Computed values

Ge5C7 in Cm, no. 8, -1.5% biaxial strain in the (010) plane / DFT-r2SCAN / V/N 12.0 Å^3/atom